Computed values

Q: What does DFT-r2SCAN give for tetragonal BiU2O2 [I4/mmm, No. 139]?
A: The N(EF) is 0.68 per eV per atom.

Task: estimate the r²SCAN with HSE06 band edges result for F substituting for S (F_S) in orthorhombic NaCuTiS3 [Pnma, No. 62] (site 4c at 0.09 0.25 0.57, in the growth that favours it most) (remark: further charges may be stable).
Answer: E_form at the VBM (q = 0) 0.84 eV

Task: estimate the r²SCAN+rVV10 with HSE06 band edges result for the α-silicon nitride-structured Si3N4(10−10)/Al(111) interface.
Answer: Ec − EF at the interface 4.13 eV

Task: estimate the DFT-r2SCAN result for tetragonal Ti2Nb2Ir [I4/mmm, No. 139].
Answer: η of the EFG at Ir 0.00, magnitude of the Ir quadrupole coupling constant 482 MHz and highest zero-field quadrupole resonance frequency of the Ir nuclei 241 MHz

Task: estimate the DFT-r2SCAN result for rhombohedral SrLa2Ru [R3m, No. 160].
Answer: average Bader charge of La 0.84 e and average Bader charge of Ru -1.86 e

Task: estimate the HSE06+SOC result for electron transport in orthorhombic K2P3 [Fmmm, No. 69].
Answer: peak τ-scaled power factor σS²/τ at 300 K 8.0 ×10¹⁰ W/(m K² s), peak τ-scaled power factor σS²/τ at 600 K 23 ×10¹⁰ W/(m K² s) and peak τ-scaled power factor σS²/τ at 900 K 38 ×10¹⁰ W/(m K² s)

Q: What does DFT-r2SCAN give for ScPt2In7 [I4/mmm]?
A: The electric field gradient (EFG) Vzz at platinum nuclei is -1.55 ×10²¹ V/m² and the η of the EFG at Pt is 0.00.

Q: What does DFT-r2SCAN give for Zr5Ga [P4/mmm]?
A: The electron count per formula unit in the interstitial region is 0.05.

Task: estimate the r²SCAN+SOC result for monoclinic Ni2Rh3Pt4 [C2/m, No. 12].
Answer: Ni orbital moment for magnetization along the a axis 0.048 μB and nickel orbital moment m_orb for the [0.30 0 1] spin direction 0.022 μB

Task: estimate the DFT-r2SCAN result for orthorhombic HfMoCr [Imma, No. 74] (remark: The state that began with all its spins parallel has lost its moments, and lies 49 meV per spin above this order in r2SCAN, which is far less than parallel spins do in the model. So its spins don't follow the model, and none of these values can be relied on).
Answer: mean spins by Hirshfeld partitioning (Cr) 1.90 μB

Q: What does r²SCAN+rVV10 give for monoclinic Sb2Te3 [C2/m, No. 12]?
A: The hull distance is 41 meV/atom.

Task: estimate the DFT-r2SCAN result for iridium-193 Mössbauer spectra of orthorhombic SrIrCu [Imma, No. 74].
Answer: QS(Ir) -2.85 mm/s, electric field gradient (EFG) Vzz at iridium nuclei -18.5 ×10²¹ V/m² and η of the EFG at Ir 0.02